Computed values

Compound  Symmetry  System  Theory  Remark  Result
Bi2 Ge1 S2 Te2  Imm2, orthorhombic  -  DFT (LDA)  doubtful: it includes the strain energy of another functional's geometry  E_f -0.14 eV atom⁻¹
Er1 Zn5  P6/mmm, hexagonal  -  BEEF-vdW  -  density of states N(E) averaged over approximately EF ± 0.2 eV 1.223 states/eV per atom; spin polarization near the Fermi level -74.07 %; max. atomic spin moment ms 2.441 μ_B
Co5 Fe1 Ga6  Immm, orthorhombic  -  SOGGA  -  computed band-gap energy 0.00 eV
Al5 As1 N3 P1  R3m, rhombohedral  pressure: 15 GPa  DFT (LDA)  -  density of states N(E) averaged over approximately EF ± 0.2 eV 0.161 states/eV per atom
Ba1 Fe1 O6 Se1  P312, trigonal  at the lattice parameters of BaFeTeO6  mBEEF  -  max. atomic spin moment ms 1.765 μ_B
TaRu3  Pm-3m  on the lattice of VRu3  PET-OMat-S (machine-learned potential)  -  polycrystalline shear modulus in the Voigt-Reuss-Hill approximation 149.4 GPa; VRH-averaged elastic modulus E 395.0 GPa; second-order elastic constant C11 488.9 GPa; second-order elastic constant C12 309.9 GPa; second-order elastic constant C44 210.6 GPa; Voigt-Reuss-Hill Poisson ratio ν_VRH 0.322
Co1 Hf1 Mn1 Rh1  F-43m, cubic  -  PET-OMat-S (machine-learned potential)  -  lowest ω_opt(Γ) (< 0 if imaginary) 164.4 cm-1
Al1 Fe3 In1 Si3  P-1, triclinic  biaxial ε∥ = +2%, (001) plane  DFT-PBEsol  doubtful: two programs disagree under PBEsol  strain energy 10.08 meV per atom